DFT results

formula; symmetry; case; method; work function [eV]
Ca2MgRh3 intermetallic; P6_3/mmc; (10-10) facet, film 9.5 angstroms in thickness; DFT-HSE06; 2.92
CoNi3Cu4 intermetallic; R3m; (11-20) facet, film 4.9 angstroms in thickness; DFT-r2SCAN; 4.32
HfCo6Zn5 intermetallic; -; slab model of the (010) surface, ~12 Å thick ({110} of the parent cubic lattice), outermost Zn replaced by Hg; WC; 3.63
Nb5GaSn2 intermetallic; C2/c; (001) facet, film 11.5 angstroms in thickness; rev-vdW-DF2; 4.28